- orthorhombic AlTaB (Cmcm), (1 0 0) facet, 9.9 Å thin film: r²SCAN mean distance to the nearest neighbour 2.201 Å, distance between the film's outermost nuclei 8.417 Å, shortest distance between two atoms 1.696 Å
- CaMgScIn (F-43m), Y substituting for Sc, 1 in 8: HSE06 substitution energy -0.28 eV
- orthorhombic CsPO$_2$H$_2$ (Pnma), (1 0 0) facet, 12.7 Å thin film: HSE06 ionization potential 6.60 eV
- zinc-blende MgSe (F-43m), Ca substituting for Mg, 1 in 27: PBEsol substitution energy -0.81 eV
- ZrV3Ni8Ga4 (Pm-3m): r²SCAN volume 12.4 Å³ per atom
- PdMgF$_4$, (010) film, thickness ≈ 13 Å, indexed as {110} in the underlying tetragonal cell: SG4 work function 6.13 eV
- Ga2AlB5N8 (Pm), neutral Li interstitial, 32-atom cell, from the pure elements: BEEF-vdW (remark: doubtful: it includes the strain energy of another functional's geometry) formation energy 3.25 eV
- tetragonal PdSrSb (I4$_1$md), calcium at the strontium position, substitution level 1/10: PET-OMat-S (machine-learned potential) substitution energy 0.20 eV
- cubic VMg$_2$O$_4$ (Fd$\bar{3}$m), gold at the vanadium position, substitution level 1/4: vdW-DF-C09 density of states within about 0.4 eV of the Fermi level 0.357 states/eV per atom, largest spin moment on one atom 0.398 μB
- Nb3Ni5Sb5 (C2), neutral Ni-on-Sb antisite (site 2 of 3), 26-atom cell, from the pure elements: r²SCAN formation energy 3.82 eV
- tetragonal Zn$_2$CaSr$_3$ (P4mm), (1 1 0) facet, 5.4 Å thin film: LDA calculated band gap 0.00 eV
- tetragonal NbTiZrN$_3$ (I4mm), neutral niobium monovacancy, calculated in a cell of 30 atoms: LDA density of states within about 0.4 eV of the Fermi level 0.326 states/eV per atom
- orthorhombic GaAgSc (Immm): PBEsol density of states within about 0.2 eV of the Fermi level 0.682 states/eV per atom, shear modulus (Hill average) 47.13 GPa, Young's modulus (Hill average) 121.1 GPa, Poisson's ratio (Hill average) 0.285, longitudinal speed of sound in a polycrystal 4.770 km/s, transverse speed of sound in a polycrystal 2.615 km/s
- tetragonal RuMo$_8$ (I4/mmm), neutral ruthenium-on-molybdenum antisite (next to 8 Mo), calculated in a cell of 27 atoms: HSE06 density of states within about 0.4 eV of the Fermi level 0.677 states/eV per atom
- HfAg$_2$Cl$_6$, lead at the silver position in a sheet, substitution level 1/8: PBEsol substitution energy 0.21 eV
- rhombohedral CuSr (R$\bar{3}$m), (11$\bar{2}$0) facet, 6.4 Å thin film: optB88-vdW work function 2.96 eV